First-principles data

HfTi4MoN6 [#123] by r²SCAN+SOC (remark: doubtful: it includes the strain energy of another functional's geometry) → formation energy -1.62 eV per atom
La4Ga2N [I4/mmm] by rVV10 (remark: doubtful: it includes the strain energy of another functional's geometry) → formation energy -0.66 eV per atom